Computed values

PBEsol run on monoclinic strontium orthostannate (Sr2SnO4) [P2_1/m], fixed Sr2GeO4 cell finished: frequency of the lowest Γ-point optical mode (negative values denote imaginary frequencies) = -121.2 cm⁻¹, direction-averaged optical dielectric constant = 3.702, polarization-averaged long-wavelength refractive index = 1.924
r2SCAN run on Ag2ZnGeS4 [I-42m] finished: hole conductivity effective mass (directional harmonic mean) = 0.399 m₀
BEEF-vdW run on trigonal Ba3Au2Zn2As4 [P-3m1], +3% [1-100] uniaxial strain, lateral dimensions fixed finished: frequency of the lowest Γ-point optical mode (negative values denote imaginary frequencies) = 31.68 cm⁻¹
PET-OMat-S (machine-learned potential) run on orthorhombic HfNb3C4 [Cmmm] finished: ΔH_f = -0.66 eV per atom